Simulation summary

At the DFT-r2SCAN level, hexagonal Ag2 Al3 Ca1(10-10) (No. 191) shows a surface energy γ of 1.00 J/m^2. According to DFT-r2SCAN, tetragonal Cd1 Ti1 (No. 129) has a theoretical density of 7.08 g/cc, a formation energy with respect to competing phases of -8 meV atom⁻¹, an E_coh of 2.95 eV atom⁻¹ and a Fermi-level density of states of 0.58 per eV per atom. According to r2SCAN+rVV10, tetragonal Cu2 Hg1 S4 Sn1 (No. 121) has a theoretical density of 5.67 g/cc, a formation energy with respect to competing phases of 10 meV atom⁻¹ and an E_coh of 3.48 eV atom⁻¹. In the lab, Cu2 Hg1 S4 Sn1 (I-42m) shows a density of 5.56 g/cm³ (tetragonal, directly measured, not X-ray). At the DFT-r2SCAN level, La2Pt4B (P21/m) (no spin) shows a computed band gap of 0.00 eV. At the r2SCAN+rVV10 level, a neutral Se-site vacancy in cubic Be1 Cd3 Se4 (No. 215) (μ_Se at the Se-rich limit) shows a formation energy of 2.42 eV. At the DFT-r2SCAN level, monoclinic Si1 Te31 Zr32 (No. 8) shows a volume per atom of 24.6 Å3/atom. According to DFT-r2SCAN, tetragonal Ca1 N5 Ti4 (No. 87) has a total magnetic moment per atom of 0.00 μB per atom. At the DFT-r2SCAN level, orthorhombic Dy1 Ni5 P2 (No. 71) shows a shear modulus μ of 77 GPa and a tensile modulus of 203 GPa. According to DFT-r2SCAN, orthorhombic Ca3 O7 Sn2(010) (No. 36) has a surface energy γ of 1.27 J/m^2. At the DFT-r2SCAN level, cubic Tl1 Y3(100) (No. 221) shows a r2SCAN E_ads(NH3, molecular) of -0.97 eV. According to DFT-r2SCAN, tetragonal Cu1 Si1 Zr4(001) (No. 124) has a surface energy γ of 1.84 J/m^2. According to DFT-HSE06, monoclinic B2 Ba2 Ca1 O6 (No. 12) has a computed direct gap E_g^dir of 5.90 eV.